{"formula": "β-Si3N4", "case": "Al_Si-C_Si pair, M_tot = 1 μ_B at q = 0, M_tot = 0 μ_B at q = -1, metastable state at q = 0", "xc": "HISS", "generalized coordinate change ΔQ, charge states 0/-1 [amu^½ Å]": 1.19, "maximum displacement of any atom between the q = 0 and q = -1 geometries [Å]": 0.13}
{"formula": "argutite (GeO2)", "case": "Tc_Ge, ground-state structure at each charge state q", "xc": "DD-r²SCAN", "remark": "the supercell may bias an open shell's anisotropy; not checked against measurements", "algebraically smallest eigenvalue of P_ij, the elastic dipole tensor, in the +2 charge state with E_F at the valence-band edge (positive if the crystal expands) [eV]": 4.1, "elastic dipole tensor, middle principal component, q = +2, E_F at VBM, positive if the defect expands the lattice [eV]": 11.1, "maximum principal elastic dipole, charge +2, E_F − E_VBM = 0 (positive for expansion) [eV]": 12.7}
{"formula": "α-cristobalite SiO2 cut along the (101) plane and hydroxylated to 4.9 Q³ Si–OH groups per nm²", "case": "etch step (*CH2)SiF3 + HF(g) + H2O(g) → *CH3 + H2O(g) + SiF4(g) (HF breaking the last Si-C back bond, with H2O as the proton's relay), 1.63 nm² supercell", "xc": "r²SCAN+rVV10", "remark": "not checked against measurements", "energy change on co-adsorbing the two unreacted molecules (negative means bound) [eV]": -1.44, "ΣE(isolated products) − ΣE(isolated reactants) [eV]": -1.07, "relative energy of the adsorbed product state (separated reactants = 0) [eV]": -1.80, "energy to remove the two co-adsorbed product molecules to the gas phase [eV]": 0.73}
{"formula": "antimony substituted on an Si site at the coincidence interface of tetragonal MoSi2(110) with titanium(0001)", "case": "one solute per 0.71 nm² of interface, lattice-matched at 4:9 surface cells with a 0.1° twist, mismatch strain of 2.8% and 2.5% taken up by Ti", "xc": "DFT (PBEsol)", "remark": "not checked against measurements; an idealized interface, with no sites tried inside the Ti; a lower structure may exist; a lower, rearranged form isn't counted", "lowest segregation energy, referenced to a substitutional site in bulk MoSi2 (negative values favour segregation) [eV]": -0.95}
{"formula": "cubic Co1 Si2", "sg": "Fm-3m", "case": "Rh_i", "xc": "optB86b-vdW on r²SCAN geometries", "remark": "not checked against measurements; it pushes an atom of Co off its site", "E_sol(Rh) vs. bulk Rh [eV]": -0.58}
{"formula": "amorphous indium zinc oxide with an atomic In:Zn ratio of 1:5", "case": "O atom (bonded to 1 In and 3 Zn at 1.98 to 2.44 Å), melt-quench model no. 6, without defects", "xc": "HSE06 on r²SCAN geometries", "remark": "such values missed their lab check; a learned potential made the glass; the sign means little, as η is near 1", "electric quadrupole coupling constant C_Q of the O-17 nucleus [MHz]": -2.39}
{"formula": "baddeleyite-type HfO2", "case": "In_Hf-Lu_Hf pair, charge -1, spin 1/2, about C1 symmetry, nucleus: O with 3 Hf at 2.05 to 2.15 Å, 2.65 Å from the atom with the most spin", "xc": "DD-PBE0 on HSE06 geometries", "remark": "this charge is never the stable one", "¹⁷O isotropic hyperfine coupling constant [MHz]": -14.5, "¹⁷O dipolar hyperfine coupling T (A∥ = a_iso + 2T) [MHz]": -14.2, "¹⁷O nuclear quadrupole coupling e²Qq/h [MHz]": -1.54, "atomic spin population (Voronoi partitioning) [electrons]": 0.083}
{"formula": "amorphous indium gallium oxide with an atomic In:Ga ratio of 1:5", "case": "O atom (neighbours Ga at 1.79 Å (which has 4 O), Ga at 1.93 Å (5 O), In at 2.17 Å (6 O)), quenched configuration 3, free of defects, after an energy-lowering rearrangement, broadening width 1 eV, measured ZnO peak used as the energy calibration standard", "xc": "r²SCAN with a full core hole", "remark": "such values missed their lab check; a learned potential made the glass", "E_onset (O K-edge, σ = 0.25 Mb) [eV]": 532.42, "E_centroid (O K-edge XAS, 528–548 eV) [eV]": 538.78, "energy of the 1st of 3 peaks in the oxygen K-edge X-ray absorption spectrum [eV]": 534.2, "E_peak (O K-edge XAS, 2nd of 3 peaks) [eV]": 538.0, "photon energy at the 3rd of 3 O K-edge absorption maxima [eV]": 541.2}
{"formula": "amorphous indium gallium oxide with an atomic In:Ga ratio of 2:1", "case": "O atom (bonded to 2 In and 1 Ga; 3.16 Å from the defect) at an O vacancy (charge +2; the missing O was bonded to 1 In and 2 Ga; nearest metals Ga at 2.6 Å, In at 2.7 Å, In at 2.9 Å, Ga at 2.9 Å and Ga at 3.5 Å)", "xc": "HSE06 on r²SCAN geometries", "remark": "such values missed their lab check; a learned potential made the glass; includes a lasting rearrangement of the glass", "electric quadrupole coupling constant C_Q of the O-17 nucleus [MHz]": 5.88}
{"formula": "wurtzite AlN", "sg": "P63mc", "case": "C on N's site next to C on N's site, charge +3, spin 1/2, about Cs symmetry, nucleus: N with 4 Al at 1.85 to 1.90 Å, 3.33 Å from the atom with the most spin", "xc": "hybrid DFT (HSE06)", "¹⁴N isotropic hyperfine coupling constant [MHz]": 4.56, "dipolar hyperfine coupling T of ¹⁴N (A∥ = A_iso + 2T) [MHz]": 1.32, "C_Q(¹⁴N) [MHz]": -0.20, "asymmetry of the EFG tensor": 0.48, "atomic spin population (Voronoi partitioning) [electrons]": 0.024, "s-orbital spin population in the atom's PAW sphere [electrons]": 0.002}
{"formula": "zincblende ZnS", "sg": "F-43m", "case": "Sn_Zn", "xc": "r²SCAN with HSE06 band edges", "ZPL energy for hole capture by the 0 charge state [eV]": 1.85, "reorganisation energy λ for hole capture by a centre of charge 0 [eV]": 0.65, "mean phonon energy ħω for hole capture at q = 0 [meV]": 28, "lower limit on the Huang–Rhys factor for hole capture by a center of charge 0": 22.8, "classical barrier for nonradiative hole capture in charge state 0 [eV]": 0.56, "photoluminescence linewidth at 300 K for recombination of a valence-band hole with the defect in charge state 0 [eV]": 0.45}
{"formula": "Co(CO)(NO)* → Co(NO)* + CO* on O-precovered (11.0 nm⁻²) Al/Co-terminated CoAl(110)", "case": "0.91 nm² surface supercell", "xc": "RPBE//rev-vdW-DF2", "remark": "this method puts whole depositions too far uphill; the surface itself rearranges; may include the slab's own magnetism; the layer rearranges into a higher form than its reference, and a lower one may exist", "reaction energy for separately adsorbed reactants and products [eV]": -0.88}
{"formula": "Si0.5Ge0.5(100) with OH and H coadsorbed at the Si and Ge sites, respectively, of every dimer, on alternate sides of the row", "case": "I atom (bonded to Si of the surface) of reacted SiH2I2 (split into H2ISi (on Ge) and I (on Si)), adsorbed at a surface density of 0.82 × 10¹⁴ per cm²", "xc": "HSE06 ΔSCF on r²SCAN+rVV10 geometries", "remark": "not checked against measurements; one random arrangement of the alloy; other products may be lower", "I 3d5/2 BE shift (reference: I attached to Si in SiH2I2 vapor) [eV]": -2.39}
{"formula": "coherent Si0.5Ge0.5/Si(001) heterostructure with Si0.5Ge0.5 strained to the substrate", "case": "Si atom (bonded to 2 Ge at 2.39 Å and 1 Si at 2.48 Å; 2.0 Å from the defect's centre; 4.9 Å into the Si0.5Ge0.5 from the interface) at a Si vacancy (charge 0; 3.5 Å into the Si0.5Ge0.5 from the interface) in a stack", "xc": "hybrid DFT (HSE06)", "remark": "one small model of the interface", "net charge on Si from ground-state IAO population analysis [e]": 0.04}
{"formula": "sinoite (Si2N2O)", "case": "Mn_Si, charge +1, spin 1, about C1 symmetry, nucleus: N with 1 Mn at 1.76 Å and 2 Si at 1.76 Å, 1.76 Å from the atom with the most spin, the lower in isotropic coupling's size of 2 such", "xc": "r²SCAN on HSE06 geometries", "remark": "in a test radical the isotropic part was over 25% off the all-electron value", "¹⁴N isotropic hyperfine coupling constant [MHz]": -0.78, "dipolar hyperfine coupling T of ¹⁴N (A∥ = A_iso + 2T) [MHz]": -1.99}
{"formula": "alpha-Bi2Te3", "case": "Ti_Bi", "xc": "hybrid DFT (HSE06)", "remark": "this method missed its lab check on levels", "zero-phonon transition energy for electron capture by the q = +1 defect [eV]": 0.67}
{"formula": "α-Al2O3 (0001) (hydroxylated, bridging OH: 15.3 nm⁻²)", "case": "O atom (in a molecule with no bond to the surface; bonded to H and C; accepting 2 H bonds from O, donating an H bond to O) of intact adsorbed BuOH, adsorbed at a surface density of 0.73 × 10¹⁴ per cm²", "xc": "r²SCAN+rVV10", "bonded O–H distance [Å]": 1.00, "bonded O–C distance [Å]": 1.42, "minimum H-to-acceptor distance in H-bonds accepted from oxygen donors [Å]": 1.95, "length of the hydrogen bond donated to oxygen, measured between H and the acceptor [Å]": 1.65, "vertical position with respect to the top non-H surface atom prior to adsorption [Å]": 2.3}
{"formula": "MgZnO2 (Pmc21) with W on 6.25% of the Mg sites (1.3×10²¹ cm⁻³)", "case": "ordered alloy, periodic array of neutral dopants, at the undoped r2SCAN lattice, site symmetry m, no spin-orbit coupling", "xc": "DFT (r2SCAN)", "remark": "not checked against measurements; another form is close in energy, and other methods may prefer it", "mag. moment/dopant [Bohr magnetons]": 2, "magnetisation projected onto the W atom [Bohr magnetons]": 1.46, "contribution of W's neighbours to the magnetic moment [Bohr magnetons]": 0.22}
{"formula": "amorphous multicomponent oxide with In, Ga and Zn cations in a mole ratio of 3:1:1", "case": "In atom (bonded to 6 O; to 5 O without the defect; 3.77 Å from the defect) at an O vacancy holding one H (charge -1; as H on metal; the missing O was bonded to 2 In and 2 Zn; nearest metals Zn at 1.7 Å, In at 2.2 Å, Zn at 2.3 Å, In at 2.6 Å and Zn at 3.7 Å)", "xc": "DFT (r2SCAN)", "remark": "such values missed their lab check, which had only other elements; a learned potential made the glass; it may ionize in a larger cell; metals trap two of the electrons, and in HSE06 such forms are almost never as stable as charge +1", "QCC C_Q for In-115 [MHz]": 246, "asymmetry η_Q of the quadrupole coupling tensor": 0.78}
{"formula": "the gas-phase dissociation WOCl4(thf) → WCl4(thf) + O", "case": "thf: tetrahydrofuran", "xc": "ωB97M-V//ωB97X-D3(BJ)", "remark": "not checked against measurements", "dissociation energy at 0 K [eV]": 5.64}
{"formula": "interstitial La atom in normal-density a-SiO2 generated by bond switching", "case": "averaged over the lowest-energy site in each cell", "xc": "PBEsol on r²SCAN geometries", "remark": "not checked against measurements; the glass is a bond-switching model", "ε(+3/+1) − E_v [eV]": 2.02, "ε(+1/0) − E_v [eV]": 4.68}
{"formula": "A-type La2O3", "case": "Zn_La, charge 0, spin 1/2, about Cs symmetry, nucleus: La with 7 O at 2.34 to 2.80 Å, 2.8 Å from the atom with the most spin, mean of 2 alike", "xc": "r²SCAN on HSE06 geometries", "remark": "a lower, rearranged state exists; the isotropic part lacks core polarization", "isotropic hyperfine constant a_iso of ¹³⁹La [MHz]": -11.4, "anisotropic ¹³⁹La hyperfine coupling constant b (A∥ = a + 2b) [MHz]": -1.13}
{"formula": "Ge(100)-(2×1), with one H on each dimer atom", "case": "reaction Ge-H* + AlCl3 → Ge-AlCl2* + HCl (ligand exchange on a hydrogen-ended surface), 1.28 nm² cell", "xc": "transition-state theory on ωB97M-V//r²SCAN+rVV10", "remark": "not checked against measurements; a higher saddle may lie on the way; other bonds change too", "base-10 logarithm of the rate constant (s⁻¹) at 400 °C, with the adsorbed state as the initial state": 1.1}
{"formula": "gaseous SiCpCl3", "case": "name: trichloro(cyclopentadienyl)silane", "xc": "binary-encounter-Bethe (BEB) theory on G0W0 levels//ωB97X-D3(BJ)", "remark": "not checked against measurements", "electron energy at the peak of the ionisation cross section [eV]": 70}